Compound & Symmetry & Case & Functional & Remark & Result \\
\hline
gas-phase reaction C6H5NH2 + SiH(NH2)3 → H2 + Si(NH2)3(NHC6H5) & - & second reactant: a molecular model of a hydride on nitride; surface modeled: silicon nitride & PBE0-D3(BJ)//ωB97X-D3(BJ) & not checked against measurements & reaction enthalpy ΔH_r (298 K) -64.1 kJ/mol \\
interstitial H near the interface of Al2O3 on As-terminated In0.5Ga0.5As(001) & - & 9.2 Å into the In0.5Ga0.5As from interface 1, the upper As-terminated (001) face of In0.5Ga0.5As against Al2O3, bonded to 1 As + 1 In at charge +1, bonded to 1 Ga at charge -1 & TASK & one site in one model; its depth differs with its charge; the same calculation in HSE06 missed its lab check & Fermi level position above the In0.5Ga0.5As VBM where the stable charge state changes between +1 and -1 0.67 eV \\
(0001) facet of hexagonal wurtzite ZnO hydroxylated to 5.6 bridging OH sites per nm² & - & gain peak (mostly the O-H stretch of OH bonded to three Zn) in the infrared difference spectrum (after less before, reacting groups only, field normal to the surface, 20 cm-1 line width) of the step O-H* + SiMe3(NMe2) → O-SiMe3* + HNMe2, supercell cross-section 1.1 nm² & r²SCAN+rVV10 & not checked against measurements; the slab has an unscreened polarization field; the product may have lower forms & height-matched single-line IR intensity gained per simulation cell 12 km/mol \\
α-cristobalite SiO2(101) with 4.9 single silanols per nm² & - & Hf atom (in a molecule with no bond to the surface; bonded to O and 11 C) of intact adsorbed Hf(MeCp)2Me(OMe), coverage 0.61 per nm² & r²SCAN on r²SCAN+rVV10 geometries & - & Bader atomic charge q(Hf) in the electronic ground state 2.20 e; net Bader charge of the core-ionized hafnium atom, core-hole charge included 2.10 e; adsorbate Bader electron gain in the core-hole state (overstates charge transfer) 0.06 \\
H-transfer step from adsorbed CH3NHC to the W(110) surface, CH3NHC* → CH3NC* + H* & - & - & optB88-vdW//rev-vdW-DF2 & not checked against measurements & reaction energy for separately adsorbed reactants and products -0.56 eV \\
β-Si3N4 & P6_3/m & vacancy on Si's site, q = -4, defect density 1×10²⁰ cm⁻³, without phonon-carrier scattering & PBEsol (partly with r²SCAN force constants) + T-matrix and Boltzmann transport & the same calculation in r2SCAN missed its lab check on dopants that give free carriers; the defect's scattering is probably a little low; this method makes the pure crystal's conductivity far too high; a lower structure may have been missed; this charge state may not be the stable one & 300 K lattice thermal conductivity k_⊥c 52.5 W/m·K; κ_L ∥ c at room temperature 90.2 W/m·K \\
nitrogen substituting for oxygen in amorphous indium gallium zinc oxide (In:Ga:Zn = 2:2:1) & - & oxygen position formerly bound to gallium (1.79 Å) and indium (2.10, 2.12 Å), electron chemical potential at the CBM, atomic references ½N2 and ½O2 & HISS & a learned potential made the glass; not checked against measurements, and a related check on crystals missed; one site in one model & formation energy at charge +1 7.11 eV; formation energy at charge -1 3.92 eV \\
second transition state for Ga–N bond cleavage in the GaN cluster model Ga(OH)2(H2O)-NHGa(OH)2(H2O) by HF and H3O⁺ in aqueous solution & - & 3 further explicit waters, etchant at 1 mol/L, its parts already together, a path on which the metal first binds the new group; at this point: Ga-N breaks & ωB97M-V/SMD//B3LYP-D4 & - & Ga-N Wiberg bond order (bond to the leaving group) 0.11; IAO charge on the central Ga atom 1.44 e; IAO partial charge of the leaving nitrogen atom -0.99 e \\
reaction Mo(CH2CHCH2)Cp(CO)2(g) + 8 HCOOH(g) → Mo(s) + 18 CO(g) + 13 H2(g) & - & - & RPBE//rev-vdW-DF2 & this method missed its lab check, putting depositions too far uphill & electronic energy of reaction 18.13 eV; reaction free energy at 200 °C with each gas at 1 bar 0.02 eV; reaction free energy at 300 °C with each gas at 1 bar -3.03 eV; reaction free energy at 400 °C with each gas at 1 bar -6.10 eV \\
wurtzite-type GaN with strontium substituted on 4.17% and zirconium on 4.17% of the cation sites & - & unstressed, disorder represented by a single Ga44Sr2Zr2N48 quasirandom cell & r²SCAN+rVV10 & - & mean Bader net atomic charge on gallium 1.65 e; mean Bader net atomic charge on strontium 1.44 e; mean Bader net atomic charge on zirconium 2.32 e; mean Bader net atomic charge on nitrogen -1.67 e \\
Ir & Fm-3m & Al-C pair (Al on Ir's site and interstitial C), 108 atoms in the defect-free supercell & RPBE on rescaled r²SCAN geometries & not checked against measurements; the interaction reaches far, so further shells and periodic images may matter & binding energy E_b in the most energetically favorable arrangement identified (positive values indicate attraction) 0.166 eV \\
the gas-phase ion-pair formation e⁻ + GeO(OH)2 → Ge(OH)2⁺ + O⁻ + e⁻ & - & - & CCSD(T)//ωB97X-D3(BJ) & not checked against measurements & reaction threshold energy from thermochemistry at 0 K 11.97 eV \\
calcium-doped tetragonal HfO2 (space group P42/nmc) with Ca on 6.25% of its cation sites and compensating vacancies on 3.12% of its O sites & - & lattice-matched to the polar phase's (111) plane under -2% biaxial strain, own minimum-energy orientation, cation disorder from a single Hf30Ca2O62 SQS & r²SCAN+rVV10 & the tetragonal cell is distorted, and is tetragonal only on average & ρ 10.118 g/cm^3; effective polar phonon frequency ω_eff 294 1/cm \\
a shorted capacitor of wurtzite Al0.67Sc0.33N (0001) between N-ended HfN(111) electrodes & - & 8 cation planes thick, ordered alloy with zigzag chains of the rarer cation, rock-salt HfN strained to fit the film, abrupt single-domain model & r²SCAN+rVV10 & not checked against measurements; an electrode reconstructed & bulk-normalized out-of-plane polarization at the film's midplane 95 % \\
gas-phase dissociation TiCl2(OtBu)⁺ → TiCl2 + OtBu⁺ (rearranged) & - & - & ωB97M-V//ωB97X-D3(BJ) & not checked against measurements & energy of dissociation at 0 K 2.35 eV \\
a-HfO2/a-InGa3Zn2O8 stack & - & Ga atom (bonded to 3 O at 1.82 to 1.87 Å and 1 N at 1.97 Å; bonded to the added N; 6.7 Å into the amorphous InGa3Zn2O8 from the interface) at an O vacancy with added N (charge +1; 6.7 Å into the amorphous InGa3Zn2O8 from the interface) in a stack & r²SCAN ΔSCF on HSE06 geometries & atoms' shifts narrowly missed their lab check; one small model of the interface; includes a wider rearrangement of the stack & Ga 2p core-level shift with respect to the mean binding energy in the interior of a-InGa3Zn2O8 without the defect 0.12 eV \\